bare ZrN(100) following oxygen adsorption, 28.6 × 10¹⁴ cm⁻² O added, reaction O(g) → O(surface), 0.84 nm² cell | r²SCAN+rVV10 (remark: not checked against measurements; a rebuilt layer, which a real surface needn't reach; its electronic state is in doubt; the slab may be too thin) | mean differential reaction energy over the range from zero to this coverage: -6.21 eV
hydrolysis of the Si–F bond in Si(SiH<sub>3</sub>)<sub>3</sub>–F (a cluster model of halogen-etched silicon) in aqueous solution, 2 further explicit waters, in pure water, associative path | DLPNO-CCSD(T)/CBS//B3LYP-D4 plus ωB97M-V/SMD solvation (remark: this method missed its lab check; in ωB97M-V/SMD it lies below a neighboring minimum, so is no barrier from that side) | Gibbs free energy of the second transition state (H transfer) relative to the separated reactants at 25 °C: 89.2 kJ/mol
gaseous Mo(iPrCp), name: (isopropylcyclopentadienyl)molybdenum | PBE0-D3(BJ)//ωB97X-D3(BJ) | adiabatic electron affinity (EA_a): 0.97 eV
4H-SiC(0001), with one OH on each top Si atom, ordered monolayer of the aminosilane C16H37NSi (O-H* + R-SiMe2(NMe2) → O-SiMe2R* + HNMe2, R = dodecyl) | rev-vdW-DF2 (remark: not checked against measurements; on the hexagonally stacked one of this polytype's two terraces; a small difference, which magnifies errors) | incremental reaction energy per added molecule (2.04 → 2.44 nm⁻², negative if exothermic): 0.3 eV
pristine Cu(100), one impact of a neutral 25 eV Ar atom, incident along the normal, aimed at a point 0.1 Å from the highest Cu atom, on a line that passes 0.10 Å from Cu at the top and 1.69 Å from Cu 1.8 Å below the top, slab at 0 K | r²SCAN molecular dynamics (remark: one trajectory, not a mean) | max. Ar depth relative to the highest host atom (positive below, negative above): -1.22 Å | projectile–Cu distance of closest approach: 1.38 Å | maximum recoil energy of any Cu target atom: 18.98 eV
amorphous-phase Ga<sub>2</sub>O<sub>3</sub>, Ga atom (bonded to 5 O; 3.39 Å from the defect) at interstitial H (charge -1; as a hydroxyl; nearest metals Ga at 2.3 Å, Ga at 2.5 Å, Ga at 2.7 Å, Ga at 2.8 Å and Ga at 3.0 Å) | LAK on r²SCAN geometries (remark: such values missed their lab check; a learned potential made the glass; metals trap two of the electrons; includes a lasting rearrangement of the glass) | ⁷¹Ga QCC (C_Q): 17.4 MHz
atomic O on the Mo/Si-terminated tetragonal MoSi2(110) surface, 1.9 O atoms/nm², most stable site | rev-vdW-DF2 | O height above the topmost atoms of the clean surface: 1.16 Å | r(O–nearest Si): 1.83 Å | r(O–nearest Mo): 2.24 Å | Bader effective charge of O: -1.49 e
rearranged amorphous SiO<sub>2</sub> with free OH groups after adsorption of 4.1 HF/nm², 1.45 nm² cell | r²SCAN+rVV10 (remark: a rebuilt layer, which a real surface needn't reach; one patch of a glass that a learned potential made) | mean Bader charge on the unmodified surface, lifted O bonded to 2 added H: -1.67 e | mean q<sub>Bader</sub>(O) after modification, lifted surface O bonded to 2 added H atoms: -1.21 e
fluorinated rutile SnO<sub>2</sub>(110) surface with F coverage of 9.3 nm⁻², reaction Sn(acnac)3* + F* → Sn vacancy + SnF(acnac)3(g) (acnac = 4-iminopent-2-en-2-olate) at a top Sn atom (originally bonded to 5 O and 1 F), 1.29 nm² cell | r²SCAN+rVV10 (remark: not checked against measurements; a state may be metastable; crowded by its periodic images; sensitive to the slab's thickness) | energy required for desorption of the etch product: 4.10 eV
Si(111), with one CH3 on each top Si atom, surface Si atom (bonded to 3 Si, and to F of the adsorbate; 2.0 Å below the adsorbate-free surface's top heavy atom) beside reacted F2 (split into CH3F (with CH3 from the slab, with no bond to the surface) and F (on Si)), coverage 0.87 per nm² | r²SCAN ΔSCF on r²SCAN+rVV10 geometries (remark: other products may be lower) | E<sub>B</sub>(Si 2p3/2) (adsorbate-free surface E<sub>vac</sub> = 0, calibrated to one experimental line): 104.21 eV | Si 2p3/2 binding energy shift relative to the substrate peak: 1.16 eV | initial-state part of BE(Si 2p3/2) − BE(substrate Si 2p3/2): 0.80 eV | relaxation contribution to the Si 2p3/2 chemical shift with respect to the substrate peak: 0.36 eV
theta-TaN (P-6m2), W migration by the vacancy mechanism, path: the lowest for long-range travel along one line, on Ta's site, paired with a vacancy of Ta | RPBE (remark: a rival form or path lies close; not checked against measurements) | pressure derivative of the migration barrier, dE_m/dP: 3.6 Å^3 | ∂E<sub>m</sub>/∂ε<sub>biax</sub> in the (001) plane, tensile strain positive: -98 meV/% | lowest (signed) strain coefficient of the migration energy among orientations, under uniaxial tension along [100]: -90 meV/% | maximum strain derivative of the migration barrier over orientations, uniaxial stress along [100] (tensile strain positive): 66 meV/%
Ge<sub>4</sub>Se<sub>3</sub>S (No. 2), point defect Mo<sub>i</sub>, an ordered alloy | G0W0@r²SCAN + r²SCAN+rVV10 relaxation energies (remark: a lower state may be missing; less sure for a partly filled d or f shell; not converged with the cell's size; not checked against measurements) | (0/2-) thermodynamic transition level above the valence band edge: 1.18 eV
amorphous In-Zn oxide (In:Zn = 1:3), Zn atom (bonded to 5 O; 3.70 Å from the defect) at an O vacancy with one H 3.9 Å away (charge -1; as H on metal; the missing O was bonded to 1 In and 3 Zn; the metals nearest to the vacant site are Zn at 1.5 Å, Zn at 1.7 Å, Zn at 1.8 Å, Zn at 2.6 Å and Zn at 2.9 Å) | r2SCAN (remark: not checked against measurements; a learned potential made the glass; metals trap two of the electrons, and in HSE06 such forms are almost never as stable as charge +1; without the cell's charged background, about 0.2 eV higher per unit of positive charge; with the core hole its sign may differ) | initial-state zinc 1s core-electron binding energy minus its mean value in the film without defects: -0.26 eV | Zn 1s binding energy shift in the initial-state approximation, relative to the same atom without the defect: 0.04 eV
the gas-phase ligand exchange WCl5 + Al(C2H5)3 → W(C2H5)Cl4 + Al(C2H5)2Cl | CCSD(T)//ωB97X-D3(BJ) (remark: not checked against measurements; strong spin-orbit coupling is left out) | Δ<sub>r</sub>H(298 K): -103.2 kJ/mol
α-aluminum(III) oxide (No. 167), F<sub>O</sub>-Ca<sub>Al</sub> associate, charge +2, spin 1, about C1 symmetry, nucleus: Ca with 1 F at 2.10 Å and 5 O at 2.14 to 2.28 Å, part of the defect, 4.06 Å from the atom with the most spin | HSE06 | spin density integrated over the atom's Voronoi cell: 0.027 electrons | s-orbital spin population in the atom's PAW sphere: 0.007 electrons | site-projected net spin of p character (PAW sphere): 0.011 electrons | d contribution to the site's PAW-sphere spin magnetisation: 0.014 electrons
Si<sub>0.5</sub>Ge<sub>0.5</sub>(100)-(2 × 1) with singly H-capped dimer atoms and 4.9 × 10¹⁴ cm⁻² of H replaced by Cl, recoil ejection of GeCl from the surface, kick along the outward normal to the group GeCl as a whole, which has 2 Ge-Si and 1 Ge-Ge bonds to the surface and whose Ge lies 2.10 Å below the highest atom, 1.22 nm² cell at 0 K, one trajectory after a recoil of 7.221 eV | r²SCAN molecular dynamics | vertical displacement of GeCl at 185.59 fs: 3.50 Å
amorphous gallium-zinc oxide (1:2 Ga:Zn), O atom (bonded to 1 Ga and 2 Zn; 2.92 Å from the defect) at an O vacancy (charge +2; the missing O was bonded to 1 Ga and 2 Zn; nearest metals Zn at 1.7 Å, Ga at 2.6 Å, Zn at 3.1 Å, Zn at 3.2 Å and Ga at 3.3 Å) | r2SCAN (remark: such values missed their lab check; a learned potential made the glass) | ¹⁷O quadrupole coupling C_Q (eQV_zz/h): 3.31 MHz | quadrupole asymmetry parameter η: 0.83
decomposition of surface-bound MoO<sub>2</sub>I<sub>2</sub> to surface-bound MoOI<sub>2</sub> and O on Mo(110) with 14.3 coadsorbed Al atoms per nm², 1.12 nm² cell | harmonic transition-state theory on RPBE//rev-vdW-DF2 (remark: may be too fast, as any rise to the separated fragments isn't counted) | log₁₀ of the surface reaction probability per collision from the gas phase at 300 °C: 0.0
hafnium(IV) oxide (No. 29), Ta<sub>Hf</sub>-Sc<sub>Hf</sub> associate, in its lowest form at each charge | r2SCAN (remark: its two charges lie on unlike sites or axes; not checked against measurements) | (0/-) thermodynamic transition level above the valence band edge: 4.11 eV | shift per unit pressure of the (0/-1) defect level measured from the valence band edge, E<sub>T</sub> − E<sub>V</sub>: 16 meV/GPa | rate of change with pressure of E<sub>C</sub> − E<sub>T</sub> for the (0/-1) level: -5 meV/GPa
β-trisilicon tetranitride, point defect Ag<sub>i</sub>, charge 0, spin 1/2, about C3h symmetry, nucleus: N with 3 Si at 1.75 to 1.77 Å and 1 Ag at 2.53 Å, 2.53 Å from the atom with the most spin, mean of 3 alike | DD-PBE0 on HSE06 geometries | a<sub>iso</sub>(¹⁴N): 14.0 MHz | axial part b of the ¹⁴N hyperfine interaction (A∥ = a<sub>iso</sub> + 2b): 2.99 MHz | quadrupolar coupling constant C<sub>Q</sub> for nitrogen-14: -2.09 MHz | spin density integrated over the atom's Voronoi cell: 0.062 electrons
aqueous dissociation ([Ce(C<sub>3</sub>H<sub>3</sub>O<sub>4</sub>)(OH)(H<sub>2</sub>O)<sub>6</sub>]^2+ = [Ce(C<sub>3</sub>H<sub>2</sub>O<sub>4</sub>)(OH)(H<sub>2</sub>O)<sub>4</sub>]^+ + 2 H<sub>2</sub>O + H^+), ligand, in any protonation state: malonate | PBE0-D3(BJ)/SMD//B3LYP-D4 with no outer waters and a literature proton hydration energy (remark: the same calculation in ωB97M-V/SMD missed its lab check; the method's mean absolute error on like measurements is 4.1 log units) | −log₁₀ K<sub>a</sub> (T = 25 °C): -2.2
gas-phase dissociative electron attachment e⁻ + Ti(C5Me5)H3 → Ti(C5Me5)H2 + H⁻ | PBE0-D3(BJ)//ωB97X-D3(BJ) (remark: not checked against measurements) | thermodynamic threshold (T = 0 K): 1.74 eV
isolated slab with 6 metal-atom layers built from bulk P42/nmc ZrO<sub>2</sub> in the (101) orientation, indexed on a 3.6 × 3.6 × 5.2 Å cell, bare, doped with 1 N for O and 1 F for O per 45 Å² cell, dopants in the second cation layer | r²SCAN on r²SCAN+rVV10 geometries (remark: not checked against measurements) | N solution energy with HF and NH<sub>3</sub> as sources and H<sub>2</sub>O as sink: 1.642 eV per N | doping-induced shift of the dopant-side vacuum level relative to the far-side vacuum level: -0.57 eV
tetragonal (P42/nmc) HfO2 with N on 3.12% of the anion sites and compensating vacancies on 1.56% of the O sites, clamped to the polar phase's (001) plane at -2% biaxial strain, in its own lowest orientation, Hf32O61N2 cell | LDA (remark: not checked against measurements; the tetragonal cell is distorted, and is tetragonal only on average) | short lattice constant of the pseudocubic cell: 4.880 Å | middle pseudocubic lattice parameter: 5.075 Å | longest cell edge in the pseudocubic setting: 5.123 Å
clean (001) surface of germanium with 2×1 periodicity, neutral S atom on Ge's site, 1.28 nm² cell | rev-vdW-DF2//r²SCAN+rVV10 (remark: r2SCAN+rVV10 missed its lab check; its electronic state is in doubt; may include the trapping of the dopant's carrier) | E<sub>seg</sub>, 9th → 3rd layer, under a dimer row (negative if favorable): -0.80 eV | E(layer 4, between dimer rows) − E(layer 9): -0.26 eV
RuAl (Pm-3m), C-H pair (interstitial C and interstitial H), CsCl type structure, 108-site supercell, 3.72 Å apart, sharing no host neighbours, C beside 2 Al and 4 Ru, H beside 2 Ru and 2 Al | PBEsol on rescaled r²SCAN geometries (remark: not checked against measurements) | binding energy E<sub>b</sub> (positive values indicate an attractive interaction): 0.011 eV
Ti2N (P42/mnm), K on Ti's site | r2SCAN | magnetic moment on the K atom: 0 μB | V<sub>rel</sub>: 12.0 Å^3 | minimum K-N distance: 2.28 Å | minimum K-Ti distance: 2.96 Å
alpha-gallium mononitride, v<sub>Ga</sub>-Cd<sub>Ga</sub> associate, net spin 0 μB at charge 0 and 1 μB at charge -1, in a metastable form at charge -1 | HISS (remark: the same atoms are lower as another defect; a lower electronic state was found; such values missed their lab check) | full width at half maximum of the emission band at 0 K for electron capture at charge 0: 0.48 eV | PL band width W(0 K) for hole capture by the -1 state: 0.48 eV
h-boron nitride (No. 194), v<sub>B</sub>-C<sub>B</sub> associate, at the measured lattice, charge 0, spin 1, about Cs symmetry | HSE06 (remark: not fully relaxed) | net spin magnetization summed over all B sites: 0.04 electrons | net spin magnetization summed over all C sites: -0.01 electrons | net spin magnetization summed over all N sites: 1.97 electrons
CoSi2 (Fm-3m), interstitial Nb | RPBE on r²SCAN geometries (remark: not checked against measurements) | E<sub>sol</sub>(Nb) vs. bulk Nb: 0.12 eV
reactant adduct in the vapor-phase protolysis step GaF<sub>3</sub> + CH<sub>3</sub>CH<sub>2</sub>OH → Ga(CH<sub>3</sub>CH<sub>2</sub>O)F<sub>2</sub> + HF, singlet | PBE0-D3(BJ)//ωB97X-D3(BJ) (remark: not checked against measurements) | H(298 K) − ΣH(free reactants, 298 K): -123.5 kJ/mol
hafnon (hafnium(IV) silicate), point defect Co<sub>Hf</sub>, in its lowest form at each charge | r2SCAN (remark: not checked against measurements) | charge-state -2 relaxation volume, Fermi level pinned to the valence band edge: 2.8 Å^3 | relaxation volume for q = -2, E<sub>F</sub> at the CBM: -5.1 Å^3